Simulation summary

the aqueous cleavage of the Si-O bond of Si(OH)2-O in the ring Si(OH)2O(SiH2O)4 (a cluster model of SiO2) by HO2⁻ (keeping its O-O bond), 3 further explicit waters, etchant at 1 mol/L, associative path by r²SCAN-D4/SMD//B3LYP-D4 (remark: this method missed its lab check) => ΔG‡(25 °C, largest rise from reactants or any earlier minimum) 55.0 kJ mol⁻¹, log₁₀(k_TST/s⁻¹) per bond (25 °C, [etchant] = 1 M) 3.2
bare Pt(111), ordered monolayer of the amine C4H11N (R-NH2 → RNH2*, R = butyl), 5 molecules per nm², 1 per cell by BEEF-vdW on rev-vdW-DF2 geometries (remark: this kind of calculation missed its lab check; such changes were mostly too negative) => ΔΦ -3.57 eV
clean Si(100)-p(2×2) asymmetric-dimer surface after addition of 13.5 F/nm², one impact of a neutral 25 eV Kr atom, normal incidence, impact parameters 0.72 Å to F (1.0 Å above the surface) and 1.81 Å to Si (0.2 Å below), slab at 0 K, depth measured from the topmost host atom, positive inward by r²SCAN molecular dynamics (remark: the total energy wasn't well conserved; one trajectory, not a mean) => slab kinetic energy at 55.9 fs 11.11 eV, slab kinetic energy at 76.8 fs 12.13 eV, slab kinetic energy at 235.9 fs 6.75 eV, slab kinetic energy at 337 fs 7.68 eV, slab kinetic energy at 421 fs 6.74 eV, slab kinetic energy at 541 fs 4.41 eV
Cl adsorbed on clean Ru(10-10), coverage 1.1 nm⁻², removal of one surface atom as Ru(g), in-plane supercell area: 0.92 nm2 by rev-vdW-DF2//r²SCAN+rVV10 (remark: not checked against measurements; an upper bound; its electronic state is in doubt; r2SCAN+rVV10's magnetism here may be an artefact) => energy of removal at the most favourable site found, using surface ligands where any are needed 8.33 eV
bixbyite In₂O₃ in Ia-3, Te_{O}, net spin moment: 0 μB for charge +4, 1 μB for charge +3 by hybrid DFT (HSE06) (remark: it has rearranged away from the named sites; one charge is never the lowest (negative U)) => (3+/4+) transition level above the valence band 2.00 eV, (3+/4+) transition level below the conduction band 0.60 eV
aqueous-phase silicon–nitrogen bond hydrolysis assisted by NH₃ in silicon nitride modeled as the Si(NHSiH₃)(NH₂)₂-NH₂ cluster, associative attack at 1 molar etchant, with 3 more water molecules included explicitly by ωB97M-V/C-PCM//B3LYP-D4 (remark: this method missed its lab check; the change with temperature is unreliable; ωB97M-V's Si-N barriers are far below those from measured etch rates) => log₁₀(k_TST/s⁻¹) per bond (80 °C, [etchant] = 1 M) -0.7
monoclinic ZrO2 in P21/c, Cl on O's site next to N on O's site, charge -1, spin 1/2, on the O site with 4 Zr at a mean 2.21 Å and the O site with 3 Zr at a mean 2.09 Å, about C1 symmetry, nucleus: O with 4 Zr at 2.10 to 2.31 Å, 2.1 Å from the atom with the most spin by r²SCAN on HSE06 geometries => ¹⁷O quadrupole coupling constant -0.38 MHz, integrated spin magnetization in the atom's Voronoi volume 0.068 electrons
rutile TiO2 in P42/mnm, Rh on Ti's site, charge +2, spin 3/2, about C2 symmetry, nucleus: Rh with 6 O at 1.82 to 1.97 Å, part of the defect and with the most spin by hybrid DFT (HSE06) (remark: transition-metal guests' couplings missed their lab check; the ground state is unsure; the orbital term is left out, and may be large) => principal component of the ¹⁰³Rh A tensor smallest in absolute value 28.9 MHz, middle-magnitude eigenvalue of the ¹⁰³Rh hyperfine tensor A 29.0 MHz, largest-magnitude principal value of the ¹⁰³Rh hyperfine tensor 36.1 MHz, core-polarization part of the isotropic ¹⁰³Rh hyperfine coupling 10.0 MHz
a Si dangling bond (backed by three C) near the interface of SiO2 on the polar faces of 4H-SiC, 0.8 Å into the 4H-SiC from interface 1, the Si face, (0001), of 4H-SiC against SiO2, total charge 0, reaction: Si-H + H′2 → Si-H′ + HH′ by DFT (r2SCAN) (remark: one path at one site in one model; an end point may not be fully relaxed; the reactants have a lower arrangement; the same calculation in HSE06 missed its lab check) => energy of the reaction's starting structure, taking the isolated uncharged passivated site plus H₂ in vacuum as zero 0.13 eV
amorphous In-Ga oxide (In:Ga = 1:2), O atom (bonded to 1 In and 2 Ga; 2.91 Å from the defect) at interstitial H (charge -1; as a hydroxyl; nearest metals Ga at 2.5 Å, Ga at 2.6 Å, In at 2.8 Å, In at 3.0 Å and In at 3.1 Å) by LAK on r²SCAN geometries (remark: such values missed their lab check; a learned potential made the glass; metals trap two of the electrons, and in HSE06 such forms are almost never as stable as charge +1; includes a lasting rearrangement of the glass) => ¹⁷O quadrupolar coupling constant C_Q 5.25 MHz
the reaction Ru(CH3C(O)CHC(CH2)O)* → Ru* + CH3C(O)CHC(CH2)O* on Al/Ru-terminated RuAl(110) by r²SCAN+rVV10//rev-vdW-DF2 (remark: the same calculation in rev-vdW-DF2 missed its lab check; the saddle has no imaginary mode on a rigid slab; the slab's lower magnetic state isn't used) => barrier height from the adsorbed reactant to the transition state 0.70 eV
bare Rh(111), surface Rh atom (bonded to 9 Rh, and to O of the adsorbate; 0.1 Å above the adsorbate-free surface's top heavy atom) beside intact adsorbed tBuOH, coverage 1.01 per nm² by PBEsol ΔSCF on r²SCAN+rVV10 geometries (remark: its lab check passed, but had no case like this) => Rh 3d5/2 binding energy (referenced to the Fermi level, calibrated to one measured line) 306.99 eV, XPS chemical shift of Rh 3d5/2 from the substrate component -0.23 eV
SiO2 on Si(110), Si atom (bonded to 2 O at 1.61 to 1.63 Å and 2 Si at 2.31 to 2.34 Å; bonded to the added O; 0.6 Å into the Si from the interface) at interstitial O (charge 0; 2.0 Å into the Si from the interface) in a stack by HSE06 ΔSCF (remark: atoms' shifts narrowly missed their lab check; one small model of the interface; the frozen core made Si's shifts 12% too large in test molecules) => Si 2p core-level shift relative to the same atom in the defect-free structure 0.59 eV
hydroxylated (101) face of α-cristobalite SiO₂ with 4.9 OH nm⁻² present as single silanols, loss peak (mostly the C-H stretch of CH bonded to two C and Ru) in the infrared difference spectrum (after less before, reacting groups only, field normal to the surface, 20 cm-1 line width) of the step O-Ru(C5H5)* + H2O → O-Ru(OH)* + CpH (earlier: RuCp2 binds at O-H and loses Cp as CpH), slab model with a cell area of 1.6 nm² by r²SCAN+rVV10 (remark: not checked against measurements; the product may have lower forms) => lost infrared intensity, normalised to one cell and quoted for a single line of matching height 1.9 km/mol
β-Si₃N₄(0001) with mixed NH₂ (6.0 per nm²) and NH (6.0 per nm²) termination, reaction N-SiH2(NEt2)* + NH2 → N-SiH(NH2)(NEt2)* + H (ligand's substitution by a radical; following N-H* + SiH2(NEt2)2 → N-SiH2(NEt2)* + HNEt2; the grafted Si is bonded to one NH of the surface), 1.50 nm² simulation cell by transition-state theory on HSE06-D3(BJ)//r²SCAN+rVV10 with a ωB97M-V cluster correction (remark: not checked against measurements; a barrierless path may exist; a higher saddle may lie on the way; a lower path may exist) => log rate (base 10, s⁻¹ per free site) with the gas at 1 Torr as the initial state, at 100 °C -0.4, log rate (base 10, s⁻¹ per free site) with the gas at 1 Torr as the initial state, at 200 °C 0.2, log rate (base 10, s⁻¹ per free site) with the gas at 1 Torr as the initial state, at 300 °C 0.6, log rate (base 10, s⁻¹ per free site) with the gas at 1 Torr as the initial state, at 400 °C 0.9
α-AlF3(01-12) at its fivefold site, ligand transfer F* + In(CH3)3 → CH3* + InF(CH3)2, which hands CH3 to a top Al atom (originally bonded to 5 F), 1.92 nm² cell by RPBE//r²SCAN+rVV10 (remark: r2SCAN+rVV10 missed its lab check on barriers; a lower path may exist) => ΔE‡ relative to the adsorbed state 0.83 eV, saddle-point energy relative to the separated reactants 0.27 eV, E_TS − E_products(ads) -0.03 eV, overall energy barrier, desorption included (largest energy rise from any state to any later state) 2.06 eV
an adatom of Cl on free-standing monolayer ZrNCl (β) by hybrid DFT (HSE06) (remark: a further charge may be stable) => maximum stable defect charge q_max 0.00 e, most negative stable charge state -1 e
Ti substituting for Cu at the coincidence interface of Al-terminated θ-CuAl2(001) with two sheets of graphene, one solute atom per 1.08 nm², matched at 3:20 surface cells, rotated by 15°, graphene strained by 3.5% and -0.4% by rev-vdW-DF2 (remark: not checked against measurements; an idealized interface, with no sites tried inside the graphene; may depend strongly on the coverage) => ΔE_seg for the lowest-energy segregation site, bulk CuAl₂ substitutional reference (negative = attractive) -0.07 eV
solid Bi(C10H21O)3 (C10H21O has SMILES CC(C)C([O-])(C(C)C)C(C)C), molecular solid, P21/c, 4 f.u. per primitive cell by rev-vdW-DF2 (remark: this method missed its lab check on differences between like compounds; this functional's sublimation energies depend on the pseudopotentials) => magnitude of the static lattice energy (vibrations neglected) 172.0 kJ mol⁻¹, heat of sublimation at 298 K (approximated as static energy − 2RT) 167.1 kJ mol⁻¹, rigid-molecule static sublimation energy (in-crystal molecular geometry) 179.9 kJ mol⁻¹, intramolecular energy change on going from the crystal conformation to the relaxed gas-phase conformation -7.9 kJ mol⁻¹
4H-SiC in P63mc, B on C's site next to P on C's site, 4H polytype, charge +1, spin 1/2, on the quasi-cubic site of C and the quasi-cubic site of C, about C1 symmetry by DD-PBE0 on HSE06 geometries => total spin population on the B atoms 0.31 electrons, total spin population on the C atoms 0.39 electrons, total spin population on the P atoms 0.08 electrons, total spin population on the Si atoms 0.22 electrons
H substituting for one Ti atom at a depth of 3.1 Å in Si/Ti-terminated TiSi(210), axes b < c < a, H sits at the side of the vacancy, whose formation is included by rev-vdW-DF2 => vertical offset of H above the highest atoms of the clean substrate -1.80 Å, H displacement from the ideal lattice site 1.96 Å, distance between H and the closest Ti atom 1.91 Å, distance between H and the closest Si atom 2.30 Å, Bader charge of the hydrogen atom -0.49 e, Δr_max (host atoms) 0.18 Å
protolysis reaction Al(CH₃)₂Cl(g) + (CH₃)₂NNH₂(g) → Al(CH₃N(CH₃)NH)(CH₃)Cl(g) + CH₄(g) by transition-state theory with Eckart tunneling on PBE0-D3(BJ)//ωB97X-D3(BJ) (remark: the same calculation in ωB97M-V missed its lab check on rates) => log10(k_∞/cm³ molecule⁻¹ s⁻¹) at 100 °C -15.8, log10(k_∞/cm³ molecule⁻¹ s⁻¹) at 200 °C -15.8, log10(k_∞/cm³ molecule⁻¹ s⁻¹) at 300 °C -15.7, log10(k_∞/cm³ molecule⁻¹ s⁻¹) at 400 °C -15.6
amorphous oxide with a metal composition of In:Ga:Zn = 1:4:1, Ga atom (bonded to 5 O at 1.86 to 2.04 Å) (the higher in coupling of 2 such), defect-free, melt-quenched sample 4 by DFT (r2SCAN) (remark: such values missed their lab check; a learned potential made the glass) => ⁷¹Ga quadrupolar coupling constant C_Q 21.7 MHz, η (EFG) 0.64
adsorbed Au monomer on compressively strained Ti(0001) (3%, biaxial) by RPBE (remark: the same calculation in r2SCAN+rVV10 missed its lab check on metal adatoms; the program warned about an electronic state; the clean slab's structure differs between functionals) => energy of adsorption from the free atom (negative for stable adsorption) -3.651 eV